DFT results

r²SCAN gives interstitial H (H_i) in Mo3Ge2Si4 in Fmmm a binding energy (BE) of one additional H atom of -1.24 eV, an effective volume of one added hydrogen atom of 3.6 Å3 and a net cell magnetic moment change ΔM for one added H atom of 0.00 μB.
r²SCAN gives the (010) surface plane of MgRhGa2 in Cmcm a surface formation energy of 1.1 J m⁻².
r²SCAN predicts that LuPa3N4 in P4/nmm (face: (0 0 1), rich: Pa) has a γ_(001) (most stable termination, Pa-rich limit) of 1.59 J m⁻² and a Φ of the (001) surface (lowest-energy termination, Pa-rich limit) of 1.63 eV.
As measured, YMn2Ge2 (I4/mmm) has a density of 6.63 g/cm³ (ThCr2Si2 type, powder, 293 K, from lattice constants, neutron diffraction). r²SCAN predicts that YMn2Ge2 in I4/mmm has a crystallographic density Dx of 6.31 g cm⁻³ and a cohesive energy per atom of 4.26 eV per atom.
r²SCAN gives Ru4SbAs3 in Pm an atomic volume of 16 Å^3/atom.
r²SCAN predicts that Ta5VN6 in P-6m2 has a crystallographic density Dx of 13.78 g cm⁻³, a cohesive energy per atom of 7.42 eV per atom and an electronic density of states at the Fermi level N(EF) of 0.037 per eV per atom.
r²SCAN predicts that the (101) surface plane of scheelite-type CaWO4 has a surface formation energy of 0.7 J m⁻².
r²SCAN+rVV10 gives Ni23Ge6Se4 in Amm2 an atomic volume of 12 Å^3/atom.
r²SCAN gives RhSn4 in Ccce (no spin) an atomic volume of 23 Å^3/atom.
r²SCAN+rVV10 predicts that RbHgF3 in Pnma has a formation energy from the elements of -2.2 eV per atom.
HSEsol predicts that CsBaCaH3S in P4/nmm has a computed minimum direct band gap of 3.62 eV, a computed Eg^SOC of 3.56 eV, a crystallographic density Dx of 3.59 g cm⁻³ and an E_compound − E_competing phases of 18 meV/atom.
r²SCAN gives AlZr3Ti5WO20 in P-1 an incompressibility of 188 GPa.
GGA-PBEsol gives Mo6Co5Si2 in C2/m (element: Si) a γ (most stable face and termination) of 2.66 J m⁻², a work function of the most stable termination of the lowest-energy surface of 5.04 eV and a top-view Si coverage of the most stable facet of 32 %.
r²SCAN+rVV10 predicts that Pr2TeSe2 in I-42d has an atomic volume of 29 Å^3/atom.
r²SCAN+rVV10 predicts that Rb4ZnTe5 in Ibam has a formation energy from the elements of -0.9 eV per atom.
r²SCAN+rVV10, against HSE06's band edges predicts that interstitial H (H_i) in GeSi8C9 in P3m1 has a donor CTL below the CB minimum of 1.31 eV, an acceptor charge transition level referenced to the VBM of 1.33 eV and a depth of the deepest CTL from the closest band edge of 1.31 eV.